Calculated properties

the gas-phase reaction of IrH(CO)₃ with Si₂H₆ giving the oxidative-addition product IrH(SiH₃)₂(CO)₃ was studied in ωB97X-D3(BJ), where its q_Hirshfeld(Ir) in the product equals -0.04 e.